Calculated properties

We ran DFT-PBEsol on hcp Ag (P6_3/mmc) and found that its lowest q = 0 optical phonon frequency ν_opt (minus sign if imaginary) is 72.53 1/cm.

We ran PBE+D3(BJ) on InGa2As3 (I-4m2) (-1.2% biaxial strain in the (001) plane) and found that its lowest q = 0 optical phonon frequency ν_opt (minus sign if imaginary) is 51.70 1/cm.

When LiNiAl2 (Fm-3m) (at 4 GPa) is calculated with DFT-PBE, the lowest q = 0 optical phonon frequency ν_opt (minus sign if imaginary) is 229.6 1/cm.

We ran DFT-PBEsol on InAl2P2As (Imm2) and found that its lowest q = 0 optical phonon frequency ν_opt (minus sign if imaginary) is 77.05 1/cm.